With r2SCAN with spin–orbit coupling, we obtain for electrons in NdPdBi [F-43m] (remark: The undoped crystal's own electrons and holes change the coefficient by 10 μV/K or more up to 10¹⁹ per cm³ at 300 K, up to 10²⁰ at 600 K and up to 10²⁰ at 900 K, and the second set's often at heavier doping and lower temperature too. Those values hang on the gap, and on giving electrons and holes the same relaxation time. In the DFT code and without spin-orbit coupling, HSE06 gives these bands a gap of 0.35 eV) a maximum power factor per unit relaxation time (PF/τ) at 300 K of 20 ×10¹⁰ W/(m K² s), a maximum power factor per unit relaxation time (PF/τ) at 600 K of 50 ×10¹⁰ W/(m K² s) and a maximum power factor per unit relaxation time (PF/τ) at 900 K of 84 ×10¹⁰ W/(m K² s).

With HSE06 with spin–orbit coupling, we obtain for electrons in MgCuP [Pnma] a maximum power factor per unit relaxation time (PF/τ) at 300 K of 4.7 ×10¹⁰ W/(m K² s), a maximum power factor per unit relaxation time (PF/τ) at 600 K of 13 ×10¹⁰ W/(m K² s) and a maximum power factor per unit relaxation time (PF/τ) at 900 K of 26 ×10¹⁰ W/(m K² s).

With HSE06 with spin–orbit coupling, we obtain for negative charge carriers (e⁻) in CuSi₂P₃ [Cc] a maximum power factor per unit relaxation time (PF/τ) at 300 K of 14 ×10¹⁰ W/(m K² s), a maximum power factor per unit relaxation time (PF/τ) at 600 K of 37 ×10¹⁰ W/(m K² s) and a maximum power factor per unit relaxation time (PF/τ) at 900 K of 64 ×10¹⁰ W/(m K² s).

With HSE06 with spin–orbit coupling, we obtain for electrons in Ga2Al2As2O9 [Pbam] a maximum power factor per unit relaxation time (PF/τ) at 300 K of 4.0 ×10¹⁰ W/(m K² s), a maximum power factor per unit relaxation time (PF/τ) at 600 K of 11 ×10¹⁰ W/(m K² s) and a maximum power factor per unit relaxation time (PF/τ) at 900 K of 19 ×10¹⁰ W/(m K² s).

Calculations on holes in RbAlO2 [Fd-3m] with HSE06 with spin–orbit coupling yield a maximum power factor per unit relaxation time (PF/τ) at 300 K of 37 ×10¹⁰ W/(m K² s), a maximum power factor per unit relaxation time (PF/τ) at 600 K of 58 ×10¹⁰ W/(m K² s) and a maximum power factor per unit relaxation time (PF/τ) at 900 K of 69 ×10¹⁰ W/(m K² s).

With HSE06 with spin–orbit coupling, we obtain for holes in the valence band of Cu₂InBSe₄ [I4̄] a maximum power factor per unit relaxation time (PF/τ) at 300 K of 14 ×10¹⁰ W/(m K² s), a maximum power factor per unit relaxation time (PF/τ) at 600 K of 44 ×10¹⁰ W/(m K² s) and a maximum power factor per unit relaxation time (PF/τ) at 900 K of 69 ×10¹⁰ W/(m K² s).

With HSE06 with spin–orbit coupling, we obtain for negative charge carriers (e⁻) in Ag₂CdSiSe₂S₂ [Fmm2] a maximum power factor per unit relaxation time (PF/τ) at 300 K of 1.7 ×10¹⁰ W/(m K² s), a maximum power factor per unit relaxation time (PF/τ) at 600 K of 4.7 ×10¹⁰ W/(m K² s) and a maximum power factor per unit relaxation time (PF/τ) at 900 K of 8.4 ×10¹⁰ W/(m K² s).

Calculations on holes in the valence band of As₂SeS₂ [P2₁/c] with r2SCAN with spin–orbit coupling (remark: The undoped crystal's own electrons and holes change the coefficient by 10 μV/K or more up to 10¹⁸ per cm³ at 900 K, and the second set's often at heavier doping and lower temperature too. Those values hang on the gap, and on giving electrons and holes the same relaxation time. r2SCAN usually makes a gap too narrow. HSE06 gives these bands a gap of 1.80 eV) yield a maximum power factor per unit relaxation time (PF/τ) at 300 K of 11 ×10¹⁰ W/(m K² s), a maximum power factor per unit relaxation time (PF/τ) at 600 K of 22 ×10¹⁰ W/(m K² s) and a maximum power factor per unit relaxation time (PF/τ) at 900 K of 30 ×10¹⁰ W/(m K² s).

Calculations on negative charge carriers (e⁻) in Sr₂MgSb₂ [Cmc2₁] with HSE06 with spin–orbit coupling yield a maximum power factor per unit relaxation time (PF/τ) at 300 K of 3.5 ×10¹⁰ W/(m K² s), a maximum power factor per unit relaxation time (PF/τ) at 600 K of 12 ×10¹⁰ W/(m K² s) and a maximum power factor per unit relaxation time (PF/τ) at 900 K of 22 ×10¹⁰ W/(m K² s).

With r2SCAN with spin–orbit coupling, we obtain for electrons in CdI2-type MgI2 [P-3m1] a maximum power factor per unit relaxation time (PF/τ) at 300 K of 22 ×10¹⁰ W/(m K² s), a maximum power factor per unit relaxation time (PF/τ) at 600 K of 49 ×10¹⁰ W/(m K² s) and a maximum power factor per unit relaxation time (PF/τ) at 900 K of 74 ×10¹⁰ W/(m K² s).

Calculations on holes in the valence band of PrP₅ (praseodymium pentaphosphide) [P2₁/m] with r2SCAN with spin–orbit coupling (remark: The undoped crystal's own electrons and holes change the coefficient by 10 μV/K or more up to 10¹⁸ per cm³ at 300 K, up to 10²⁰ at 600 K and up to 10²⁰ at 900 K, and the second set's often at heavier doping and lower temperature too. Those values, of which some even have their sign reversed, hang on the gap, and on giving electrons and holes the same relaxation time. r2SCAN usually makes a gap too narrow. In the DFT code and without spin-orbit coupling, HSE06 gives these bands a gap of 0.53 eV) yield a maximum power factor per unit relaxation time (PF/τ) at 300 K of 6.1 ×10¹⁰ W/(m K² s), a maximum power factor per unit relaxation time (PF/τ) at 600 K of 19 ×10¹⁰ W/(m K² s) and a maximum power factor per unit relaxation time (PF/τ) at 900 K of 30 ×10¹⁰ W/(m K² s).

Calculations on holes in the valence band of AgCuCdSiTe₄ [I4̄] with r2SCAN with spin–orbit coupling (remark: The undoped crystal's own electrons and holes change the coefficient by 10 μV/K or more up to 10¹⁸ per cm³ at 600 K and up to 10¹⁹ at 900 K, and the second set's often at heavier doping and lower temperature too. Those values, of which some even have their sign reversed, hang on the gap, and on giving electrons and holes the same relaxation time. r2SCAN usually makes a gap too narrow. HSE06 gives these bands a gap of 0.96 eV) yield a maximum power factor divided by relaxation time at 600 K with a Seebeck coefficient magnitude of at least 100 μV/K of 18 ×10¹⁰ W/(m K² s).

With HSE06 with spin–orbit coupling, we obtain for holes in the valence band of BaZrO₃ (BZO) [Imma] a maximum power factor per unit relaxation time (PF/τ) at 300 K of 35 ×10¹⁰ W/(m K² s), a maximum power factor per unit relaxation time (PF/τ) at 600 K of 67 ×10¹⁰ W/(m K² s) and a maximum power factor per unit relaxation time (PF/τ) at 900 K of 85 ×10¹⁰ W/(m K² s).

With HSE06 with spin–orbit coupling, we obtain for negative charge carriers (e⁻) in Ti₃SnO₈ [Immm] a maximum power factor divided by relaxation time at 300 K with a Seebeck coefficient magnitude of at least 100 μV/K of 10 ×10¹⁰ W/(m K² s).

Calculations on negative charge carriers (e⁻) in Na₂(NH₃)₂B₁₂H₁₂ [P3̄m1] with HSE06 with spin–orbit coupling yield a maximum power factor per unit relaxation time (PF/τ) at 300 K of 2.9 ×10¹⁰ W/(m K² s), a maximum power factor per unit relaxation time (PF/τ) at 600 K of 7.9 ×10¹⁰ W/(m K² s) and a maximum power factor per unit relaxation time (PF/τ) at 900 K of 14 ×10¹⁰ W/(m K² s).

Calculations on electrons in Y2TeS2 [Immm] with HSE06 with spin–orbit coupling yield a maximum power factor divided by relaxation time at 300 K with a Seebeck coefficient magnitude of at least 100 μV/K of 12 ×10¹⁰ W/(m K² s).

With HSE06 with spin–orbit coupling, we obtain for electrons in GeB4O7 [Pmn21] a maximum power factor per unit relaxation time (PF/τ) at 300 K of 3.8 ×10¹⁰ W/(m K² s), a maximum power factor per unit relaxation time (PF/τ) at 600 K of 9.9 ×10¹⁰ W/(m K² s) and a maximum power factor per unit relaxation time (PF/τ) at 900 K of 16 ×10¹⁰ W/(m K² s).

Calculations on negative charge carriers (e⁻) in As₂Se₂S [C2/m] with r2SCAN with spin–orbit coupling (remark: The undoped crystal's own electrons and holes change the coefficient by 10 μV/K or more up to 10¹⁸ per cm³ at 900 K, and the second set's often at heavier doping and lower temperature too. Those values hang on the gap, and on giving electrons and holes the same relaxation time. r2SCAN usually makes a gap too narrow. HSE06 gives these bands a gap of 1.18 eV) yield a maximum power factor per unit relaxation time (PF/τ) at 300 K of 6.5 ×10¹⁰ W/(m K² s), a maximum power factor per unit relaxation time (PF/τ) at 600 K of 18 ×10¹⁰ W/(m K² s) and a maximum power factor per unit relaxation time (PF/τ) at 900 K of 30 ×10¹⁰ W/(m K² s).

With r2SCAN with spin–orbit coupling, we obtain for holes in GaAl(BO3)2 [R-3] a maximum power factor per unit relaxation time (PF/τ) at 300 K of 24 ×10¹⁰ W/(m K² s), a maximum power factor per unit relaxation time (PF/τ) at 600 K of 51 ×10¹⁰ W/(m K² s) and a maximum power factor per unit relaxation time (PF/τ) at 900 K of 62 ×10¹⁰ W/(m K² s).

With r2SCAN with spin–orbit coupling, we obtain for holes in KNdPdO3 [C2/m] (remark: The undoped crystal's own electrons and holes change the coefficient by 10 μV/K or more up to 10¹⁸ per cm³ at 600 K and up to 10²⁰ at 900 K, and the second set's often at heavier doping and lower temperature too. Those values, of which some even have their sign reversed, hang on the gap, and on giving electrons and holes the same relaxation time. r2SCAN usually makes a gap too narrow. In the DFT code and without spin-orbit coupling, HSE06 gives these bands a gap of 2.35 eV) a maximum power factor per unit relaxation time (PF/τ) at 300 K of 28 ×10¹⁰ W/(m K² s), a maximum power factor per unit relaxation time (PF/τ) at 600 K of 37 ×10¹⁰ W/(m K² s) and a maximum power factor per unit relaxation time (PF/τ) at 900 K of 41 ×10¹⁰ W/(m K² s).

With r2SCAN with spin–orbit coupling, we obtain for negative charge carriers (e⁻) in Ag₄(SO₄)Te [P2₁3] a maximum power factor per unit relaxation time (PF/τ) at 300 K of 2.3 ×10¹⁰ W/(m K² s), a maximum power factor per unit relaxation time (PF/τ) at 600 K of 6.3 ×10¹⁰ W/(m K² s) and a maximum power factor per unit relaxation time (PF/τ) at 900 K of 11 ×10¹⁰ W/(m K² s).

Calculations on holes in the valence band of SrMgGe [Pnma] with r2SCAN with spin–orbit coupling (remark: The undoped crystal's own electrons and holes change the coefficient by 10 μV/K or more up to 10¹⁹ per cm³ at 600 K and up to 10²⁰ at 900 K, and the second set's often at heavier doping and lower temperature too. Those values, of which some even have their sign reversed, hang on the gap, and on giving electrons and holes the same relaxation time. r2SCAN usually makes a gap too narrow. HSE06 gives these bands a gap of 0.35 eV) yield a maximum power factor per unit relaxation time (PF/τ) at 300 K of 5.3 ×10¹⁰ W/(m K² s), a maximum power factor per unit relaxation time (PF/τ) at 600 K of 18 ×10¹⁰ W/(m K² s) and a maximum power factor per unit relaxation time (PF/τ) at 900 K of 32 ×10¹⁰ W/(m K² s).

Calculations on negative charge carriers (e⁻) in Sn₅TeSe₄ [C2/m] with HSE06 with spin–orbit coupling yield a maximum power factor per unit relaxation time (PF/τ) at 300 K of 18 ×10¹⁰ W/(m K² s), a maximum power factor per unit relaxation time (PF/τ) at 600 K of 40 ×10¹⁰ W/(m K² s) and a maximum power factor per unit relaxation time (PF/τ) at 900 K of 70 ×10¹⁰ W/(m K² s).

With r2SCAN with spin–orbit coupling, we obtain for holes in the valence band of Zn₂Ga₂O₅ [R3m] a maximum power factor per unit relaxation time (PF/τ) at 300 K of 19 ×10¹⁰ W/(m K² s), a maximum power factor per unit relaxation time (PF/τ) at 600 K of 38 ×10¹⁰ W/(m K² s) and a maximum power factor per unit relaxation time (PF/τ) at 900 K of 51 ×10¹⁰ W/(m K² s).

With HSE06 with spin–orbit coupling, we obtain for holes in the valence band of Mg₅ZnO₆ [C2/m] a maximum power factor per unit relaxation time (PF/τ) at 300 K of 8.8 ×10¹⁰ W/(m K² s), a maximum power factor per unit relaxation time (PF/τ) at 600 K of 31 ×10¹⁰ W/(m K² s) and a maximum power factor per unit relaxation time (PF/τ) at 900 K of 46 ×10¹⁰ W/(m K² s).

With HSE06 with spin–orbit coupling, we obtain for holes in the valence band of Fe₃Al₂Si₃ [P1̄] a maximum power factor per unit relaxation time (PF/τ) at 300 K of 7.9 ×10¹⁰ W/(m K² s), a maximum power factor per unit relaxation time (PF/τ) at 600 K of 19 ×10¹⁰ W/(m K² s) and a maximum power factor per unit relaxation time (PF/τ) at 900 K of 29 ×10¹⁰ W/(m K² s).

With r2SCAN with spin–orbit coupling, we obtain for negative charge carriers (e⁻) in CsLiBr₂ [P4/nmm] a maximum power factor per unit relaxation time (PF/τ) at 300 K of 2.5 ×10¹⁰ W/(m K² s), a maximum power factor per unit relaxation time (PF/τ) at 600 K of 9.0 ×10¹⁰ W/(m K² s) and a maximum power factor per unit relaxation time (PF/τ) at 900 K of 19 ×10¹⁰ W/(m K² s).

With r2SCAN+U with spin–orbit coupling, we obtain for holes in the valence band of Zn₂Mo₃O₈ [P6₃mc] (remark: The holes are so heavy that they may hop rather than move in bands, which the calculation assumes) a maximum power factor per unit relaxation time (PF/τ) at 300 K of 7.0 ×10¹⁰ W/(m K² s), a maximum power factor per unit relaxation time (PF/τ) at 600 K of 7.6 ×10¹⁰ W/(m K² s) and a maximum power factor per unit relaxation time (PF/τ) at 900 K of 7.4 ×10¹⁰ W/(m K² s).

With r2SCAN with spin–orbit coupling, we obtain for negative charge carriers (e⁻) in Na₂AuSb [Cmcm] (remark: The undoped crystal's own electrons and holes change the coefficient by 10 μV/K or more up to 10¹⁸ per cm³ at 600 K and up to 10¹⁹ at 900 K, and the second set's often at heavier doping and lower temperature too. Those values hang on the gap, and on giving electrons and holes the same relaxation time. r2SCAN usually makes a gap too narrow. HSE06 gives these bands a gap of 0.53 eV) a maximum power factor per unit relaxation time (PF/τ) at 300 K of 6.7 ×10¹⁰ W/(m K² s), a maximum power factor per unit relaxation time (PF/τ) at 600 K of 23 ×10¹⁰ W/(m K² s) and a maximum power factor per unit relaxation time (PF/τ) at 900 K of 44 ×10¹⁰ W/(m K² s).

Calculations on holes in CsCO2N5 [C2/c] with r2SCAN with spin–orbit coupling (remark: The holes are so heavy that they may hop rather than move in bands, which the calculation assumes) yield a maximum power factor per unit relaxation time (PF/τ) at 300 K of 3.0 ×10¹⁰ W/(m K² s), a maximum power factor per unit relaxation time (PF/τ) at 600 K of 2.5 ×10¹⁰ W/(m K² s) and a maximum power factor per unit relaxation time (PF/τ) at 900 K of 2.5 ×10¹⁰ W/(m K² s).

With r2SCAN with spin–orbit coupling, we obtain for negative charge carriers (e⁻) in Mg₃Ga₂S₆ [R3] a maximum power factor per unit relaxation time (PF/τ) at 300 K of 2.4 ×10¹⁰ W/(m K² s), a maximum power factor per unit relaxation time (PF/τ) at 600 K of 6.3 ×10¹⁰ W/(m K² s) and a maximum power factor per unit relaxation time (PF/τ) at 900 K of 11 ×10¹⁰ W/(m K² s).

Calculations on holes in CsI [Fm-3m] with HSE06 with spin–orbit coupling yield a maximum power factor per unit relaxation time (PF/τ) at 300 K of 22 ×10¹⁰ W/(m K² s), a maximum power factor per unit relaxation time (PF/τ) at 600 K of 38 ×10¹⁰ W/(m K² s) and a maximum power factor per unit relaxation time (PF/τ) at 900 K of 41 ×10¹⁰ W/(m K² s).